DFT results

crystal, symmetry, system, method, remark, result, experimental value
C9H11NS3, "P1, No. 1", -, TASK, -, hole effective mass m_h* harmonically averaged over directions 3.448 m_0, -
Ba3Al2O6, "I4/mmm, No. 139", -, TASK, -, hole effective mass m_h* harmonically averaged over directions 1.165 m_0, -
Ga4In4P5As3, "Pmm2, No. 25", -, DFT-r2SCAN, -, hole effective mass m_h* harmonically averaged over directions 0.154 m_0, -
PbSrInSbO6, "F-43m, No. 216", -, WC, doubtful, hole effective mass m_h* harmonically averaged over directions 1.195 m_0, -
In3AlGaP2As3, "Pm, No. 6", -2.4% uniaxial strain along [001], DFT-PBEsol, -, "hole effective mass m_h* harmonically averaged over directions 0.111 m_0; E(ε) − E(0) 4.869 meV/atom; σ (uniaxial, tension positive) -2.484 GPa", -
RbKCdO2, I4mm, -1.5% biaxial strain in the (001) plane, PBEsol+D3(BJ), -, hole effective mass m_h* harmonically averaged over directions 1.733 m_0; E(ε) − E(0) 1.480 meV/atom; half-trace of the in-plane stress tensor (compression negative) -0.781 GPa, -
La2GeCl2, R-3m, +2.4% biaxial strain in the (0001) plane, rev-vdW-DF2, doubtful: two programs disagree under rev-vdW-DF2, hole effective mass m_h* harmonically averaged over directions 0.798 m_0, -
In4Al3PAs6, "R3m, No. 160", -, r2SCAN-L, -, hole effective mass m_h* harmonically averaged over directions 0.171 m_0, -
C4H5NO4S, P-1, -1% biaxial strain in the (100) plane, r2SCAN+D3(BJ), doubtful, hole effective mass m_h* harmonically averaged over directions 6.785 m_0, -
BiSbOSe2, "Cmc2_1, No. 36", on the lattice of BiSbOS2, DFT-r2SCAN, doubtful, hole effective mass m_h* harmonically averaged over directions 0.408 m_0, -
Ca3SnF2, "Cmcm, No. 63", -, DFT-HSE06, doubtful, hole effective mass m_h* harmonically averaged over directions 1.549 m_0, -
C18H4F4N4S4, "P-1, No. 2", at 2 GPa, r2SCAN+rVV10, -, hole effective mass m_h* harmonically averaged over directions 1.338 m_0, -
In2AlPAs2, "P3m1, No. 156", at 3 GPa, DFT-r2SCAN, -, hole effective mass m_h* harmonically averaged over directions 0.199 m_0, -
Zn3S2Se, "P-4m2, No. 115", -, DFT-r2SCAN, -, hole effective mass m_h* harmonically averaged over directions 0.424 m_0, -
BaSrY2O5, "P-1, No. 2", P-1 order with 100% unlike pairs, TM, -, hole effective mass m_h* harmonically averaged over directions 1.444 m_0, -
C10H10F6BrN2P, "C2/m, No. 12", -, rVV10, doubtful, hole effective mass m_h* harmonically averaged over directions 2.247 m_0, -
Zn2HgSe2Te, "Cm, No. 8", -, DFT-r2SCAN, -, hole effective mass m_h* harmonically averaged over directions 0.167 m_0, -
La6UO12, R-3, +1.5% biaxial strain in the (0001) plane, DFT-r2SCAN, -, hole effective mass m_h* harmonically averaged over directions 3.347 m_0; E(ε) − E(0) 5.384 meV/atom; half-trace of the in-plane stress tensor (compression negative) 3.374 GPa, -
C7H8P2O2, P-1, -, DFT (LDA), -, hole effective mass m_h* harmonically averaged over directions 0.755 m_0, -
BiPTe2S4, P1, -, DFT-PBEsol, doubtful, hole effective mass m_h* harmonically averaged over directions 0.896 m_0, -
Mg2Sn2PAs3, Pm, -, mBJ, doubtful: the gap is so narrow that the bands may be inverted, hole effective mass m_h* harmonically averaged over directions 0.271 m_0, -
KClF6, "R-3m, No. 166", +1.6% biaxial strain in the (11-20) plane, BLYP+D3, doubtful, hole effective mass m_h* harmonically averaged over directions 4.059 m_0, -
CdTiO3 (cadmium metatitanate), "Pnma, No. 62", -, DFT-r2SCAN, -, hole effective mass m_h* harmonically averaged over directions 5.064 m_0; median optical transition energy 5.522 eV, -
Ga5P2AsSb2, "I-4m2, No. 119", -1% biaxial strain in the (001) plane, DFT-r2SCAN, -, hole effective mass m_h* harmonically averaged over directions 0.132 m_0; E(ε) − E(0) 1.879 meV/atom; half-trace of the in-plane stress tensor (compression negative) -1.204 GPa, -
C2H5N3O3, Cc, -, HISS, doubtful, hole effective mass m_h* harmonically averaged over directions 3.321 m_0, -
C6H14N4O6, P21/c, -, HSE06+D3, doubtful, hole effective mass m_h* harmonically averaged over directions 5.911 m_0, -
chalcopyrite zinc silicon diphosphide, "I-42d, No. 122", +1.6% biaxial strain in the (001) plane, TASK, -, hole effective mass m_h* harmonically averaged over directions 0.301 m_0, "unstrained ZnSiP2 (I-42d): hole mass = 0.4 m_e (300 K, Hall effect)"
C3H3IO2, "Cmce, No. 64", at 2 GPa, rVV10, -, hole effective mass m_h* harmonically averaged over directions 2.151 m_0, -
Sb4TeSe3Cl4, "P3m1, No. 156", "-2.4% biaxial strain in the (0001) plane, other dimensions held", r2SCAN+D3(BJ), -, hole effective mass m_h* harmonically averaged over directions 0.682 m_0; E(ε) − E(0) 6.813 meV/atom; half-trace of the in-plane stress tensor (compression negative) -1.655 GPa, -
15R-carborundum, -, +2.25% shear strain between [11-20] and [1-100], BLYP, -, hole effective mass m_h* harmonically averaged over directions 0.714 m_0, unstrained SiC (phase not stated): hole mass = 1 m_e (mean value)
AuCl3 (auric chloride), "P2_1/c, No. 14", -, r2SCAN+D3(BJ), doubtful, hole effective mass m_h* harmonically averaged over directions 2.146 m_0, -
AgTlGeF6, "F-43m, No. 216", on the lattice of NaTlGeF6, DFT-PBEsol, doubtful, hole effective mass m_h* harmonically averaged over directions 2.323 m_0, -